Simulation summary

chalcopyrite cadmium germanium phosphide (No. 122), substitutional Re on the Cd site (Re(Cd)), 1 out of 10; GGA-PBEsol; substitution energy 1.7 eV
triclinic NaBH3 (No. 2), neutral B vacancy (V(B)), supercell of 60 atoms; HSE; calculated widest gap near the Fermi level 3.858 eV; calculated gap between filled and empty levels 1.456 eV; net spin moment of the cell 1 μB; largest spin moment on one atom 0.027 μB
orthorhombic Ir2Si (No. 62); HSE (remark: doubtful: it includes the strain energy of another functional's geometry); formation energy -0.6 eV per atom
KAuBr3, (100) surface slab, thickness t ≈ 11 Å (ordered-cell indices); HISS; calculated band gap 1.0 eV